Calculated properties

Task: estimate the r2SCAN result for BaBiSbO6 (space group P312).
Answer: me* 0.51 m_0

Task: estimate the HSE06 result for PbSn4SeTe4 (space group Cm, No. 8).
Answer: me* 0.14 m_0

Q: What does MGGAC give for MgRa2SeO6 (space group Fm-3m, No. 225)?
A: The me* is 0.31 m_0.

Task: estimate the LDA result for Al2CO (space group I-42d, No. 122).
Answer: me* 0.37 m_0

Task: estimate the r2SCAN result for Zr2CN4 (space group P-3m1, No. 164).
Answer: me* 0.73 m_0

Q: What does HISS give for CdCu2GeS2Te2 (space group Fmm2, No. 42) (remark: doubtful)?
A: The me* is 0.16 m_0.

Task: estimate the BEEF-vdW result for ZnCd6Se7 (space group R3m, No. 160).
Answer: me* 0.07 m_0

Q: What does PBEsol give for Mg3CdS2Te2 (space group Pm, No. 6)?
A: The me* is 0.18 m_0.

Q: What does LDA give for Al2ScN3 (space group I-4m2, No. 119)?
A: The me* is 0.47 m_0.

Task: estimate the PBEsol result for AlPOS3 (space group P1, No. 1) (remark: doubtful).
Answer: me* 0.84 m_0

Q: What does r²SCAN+rVV10 give for PtZrS3Se (space group Cm, No. 8)?
A: The me* is 0.47 m_0.

Task: estimate the TASK result for LiCsTeBr6 (space group P312, No. 149) (remark: doubtful).
Answer: me* 3.83 m_0